HSE06 predicts that SrLa2Se2F4 (space group I4/mmm) (remark: without LO-TO splitting) has a highest zone-center phonon of 369 cm⁻¹. r2SCAN gives Cd2SiS4 (space group I-42m) (uniaxial strain ∥ [100]: +1%) (remark: without LO-TO splitting) a highest zone-center phonon of 529 cm⁻¹.